Calculated properties

hafnium chromium carbide HfCrC [P3m1]
functional: TPSS
magnetic moment: 0.59 μB per atom

Rh3NiAl2 intermetallic [P4/mmm]
functional: LDA
magnetic moment: 0.26 μB per atom

Fe3Zn intermetallic [P4/mmm]
functional: HSE06
magnetic moment: 2.18 μB per atom

MnRuZn4 [P4/mmm]
functional: LDA
magnetic moment: 0.41 μB per atom

chromium titanium arsenide CrTiAs2 [P-3m1]
functional: r2SCAN+rVV10
magnetic moment: 0.00 μB per atom

FeBe3 [P4/mmm], +1.6% uniaxial strain along [110], other dimensions held
functional: r2SCAN
remark: not the ground state
magnetic moment: 0.00 μB per atom

SrMn2Sb2 [P-3m1]
functional: HISS
remark: not the ground state; doubtful: it relaxed to a cell whose proportions differ from the given one's by over 8%
magnetic moment: 2.00 μB per atom

L12 Pt3Ni [Pm-3m], +2.25% shear strain between [110] and [001]
functional: r2SCAN+rVV10
remark: doubtful: the run may have ended in a false, metastable or unconverged electronic or spin state
magnetic moment: 0.43 μB per atom